Simulation summary

Crystal, System, Functional, Remark, Result
amorphous Ga-Zn oxide (Ga:Zn = 1:2), "Zn atom (bonded to 4 O at 1.85 to 2.08 Å), defect-free, quenched sample 3", HSE06 on r2SCAN geometries, "such values missed their lab check; a learned potential made the glass; the sign means little, as η is near 1", ⁶⁷Zn C_Q 27.0 MHz
amorphous InGaZnO4, "Zn atom (bonded to 4 O; 3.85 Å from the defect) at interstitial H (charge -1; as H on metal; nearest metals In at 1.8 Å, In at 2.2 Å, Zn at 2.4 Å, Ga at 3.1 Å and Ga at 3.3 Å)", LAK on r2SCAN geometries, "such values missed their lab check; a learned potential made the glass; usually not the lowest form at this charge; includes a lasting rearrangement of the glass; the sign means little, as η is near 1", ⁶⁷Zn C_Q -17.0 MHz
amorphous indium zinc oxide with an atomic In:Zn ratio of 1:3, "Zn atom (bonded to 4 O; 3.49 Å from the defect) at an O vacancy (charge +2; the missing O was bonded to 1 In and 3 Zn; nearest metals Zn at 2.2 Å, Zn at 2.2 Å, In at 2.6 Å, Zn at 2.6 Å and Zn at 3.5 Å)", LAK on r2SCAN geometries, "such values missed their lab check; a learned potential made the glass; the sign means little, as η is near 1", ⁶⁷Zn C_Q -22.7 MHz
amorphous gallium zinc oxide with an atomic Ga:Zn ratio of 1:1, "Zn atom (bonded to 4 O at 1.88 to 2.06 Å), pristine, quenched model 8", r2SCAN, "such values missed their lab check; a learned potential made the glass; the sign means little, as η is near 1", ⁶⁷Zn C_Q 28.5 MHz; electric field gradient asymmetry parameter 0.95
"amorphous multicomponent oxide with In, Ga and Zn cations in a mole ratio of 1:3:2", "Zn atom (neighbours O at 2.02, 2.03, 2.03 and 2.17 Å; H at 1.83 Å; nearest metal Zn at 2.96 Å; 1.83 Å from the defect) at interstitial H (charge -1; as H on metal; nearest metals Zn at 1.8 Å, In at 2.0 Å, Zn at 2.6 Å, Ga at 2.8 Å and Ga at 2.9 Å)", LAK on r2SCAN geometries, such values missed their lab check; a learned potential made the glass; usually not the lowest form at this charge, ⁶⁷Zn C_Q -7.8 MHz; electric field gradient asymmetry parameter 0.32
amorphous indium zinc oxide with an atomic In:Zn ratio of 2:1, "Zn atom (bonded to 5 O; 3.85 Å from the defect) at an O vacancy holding one H (charge +1; as H on metal; the missing O was bonded to 4 In; nearest metals In at 1.9 Å, In at 2.1 Å, In at 2.4 Å, In at 2.6 Å and In at 3.3 Å)", LAK on r2SCAN geometries, "such values missed their lab check; a learned potential made the glass; the sign means little, as η is near 1", ⁶⁷Zn C_Q 19.0 MHz
amorphous gallium zinc oxide with an atomic Ga:Zn ratio of 1:5, "Zn atom (bonded to 4 O; 3.29 Å from the defect) at an O vacancy holding one H (charge -1; as H on metal; the missing O was bonded to 1 Ga and 2 Zn; nearest metals Ga at 1.5 Å, Zn at 1.5 Å, Zn at 1.9 Å, Zn at 3.1 Å and Zn at 3.2 Å)", r2SCAN, "such values missed their lab check; a learned potential made the glass; it may ionize in a larger cell; metals trap two of the electrons, and in HSE06 such forms are almost never as stable as charge +1", ⁶⁷Zn C_Q -22.4 MHz; electric field gradient asymmetry parameter 0.58
amorphous gallium zinc oxide with an atomic Ga:Zn ratio of 2:1, "Zn atom (bonded to 4 O at 1.88 to 2.14 Å), pristine, quenched model 6", HSE06 on r2SCAN geometries, "such values missed their lab check; a learned potential made the glass; the sign means little, as η is near 1", ⁶⁷Zn C_Q -28.0 MHz